Simulation summary

Cr<sub>8</sub>V<sub>3</sub>O<sub>18</sub> [P1, triclinic]
functional: HSE06
calculated band gap: 3.00 eV

Ba5Zn3O [P4/nmm]
functional: HSE06
calculated band gap: 0.00 eV

SmPt3Ge [P4mm]
functional: r2SCAN
remark: 4f levels left out
calculated band gap: 0.00 eV

ThAl<sub>4</sub>C<sub>4</sub> [I4/m, tetragonal]
functional: HSE06
calculated band gap: 0.41 eV

HfZr<sub>2</sub>N<sub>3</sub> [I4/mmm, tetragonal]
functional: PBEsol
calculated band gap: 0.00 eV

CaTi<sub>4</sub>Sn<sub>3</sub>O<sub>12</sub> [Pmmn, orthorhombic]
functional: HSE06
calculated band gap: 2.81 eV

Ba<sub>3</sub>B<sub>2</sub>N<sub>4</sub> [Pm-3m, cubic]
functional: r2SCAN
calculated band gap: 2.51 eV

LiScIrSb [F-43m, cubic]
functional: HSE06
calculated band gap: 1.51 eV

KAsTeO6 [Imma]
functional: r2SCAN
calculated band gap: 1.29 eV

P2O5 [C2/c]
functional: GW (G0W0 from r²SCAN)
calculated band gap: 8.36 eV
measured: P2O5 (amorphous): optical gap 8.6 eV (UV absorption edge)

Na<sub>4</sub>P<sub>2</sub>Se<sub>6</sub> [C2/m, monoclinic]
functional: HSE06
calculated band gap: 2.75 eV

Ra<sub>2</sub>CeOsO<sub>6</sub> [R-3m, rhombohedral]
functional: HSE06
calculated band gap: 1.21 eV

Cs3KAu2Br2 [P4/mmm]
functional: HSE06
calculated band gap: 1.07 eV

Cd<sub>4</sub>B<sub>6</sub>O<sub>13</sub> [I-43m, cubic]
functional: HSE06
calculated band gap: 4.19 eV

Mg<sub>6</sub>GeTe<sub>8</sub> [Imm2, orthorhombic]
functional: HSE06
calculated band gap: 0.14 eV

CsSi<sub>17</sub>P<sub>3</sub> [Pmmn, orthorhombic]
functional: HSE06
calculated band gap: 0.98 eV

epsilon-Cu<sub>3</sub>Sb
functional: r2SCAN
calculated band gap: 0.00 eV

BaIr<sub>2</sub>O<sub>6</sub> [P2<sub>1</sub>/m, monoclinic]
functional: r2SCAN
calculated band gap: 0.00 eV

SiSe<sub>2</sub> [I-42d, tetragonal]
functional: G0W0 with spin-orbit coupling
calculated band gap: 3.97 eV
measured: SiSe2 (phase not stated): band gap 2.4 eV

BiSbTe<sub>3</sub> [P2/m, monoclinic]
functional: HSE06
calculated band gap: 0.48 eV

Li<sub>2</sub>Ag<sub>8</sub>Be<sub>5</sub>Ge<sub>4</sub>SiS<sub>20</sub> [I-4, tetragonal]
functional: DD-RSH-CAM with spin-orbit coupling
calculated band gap: 3.65 eV

Ta<sub>3</sub>Co<sub>3</sub>GaSb<sub>2</sub> [Imm2, orthorhombic]
functional: r2SCAN
calculated band gap: 0.00 eV

SrNb8O14 [Pbam]
functional: DD-r²SCANH with spin-orbit coupling
calculated band gap: 0.87 eV

Pt4Cu4Al [I4/mmm]
functional: r2SCAN
calculated band gap: 0.00 eV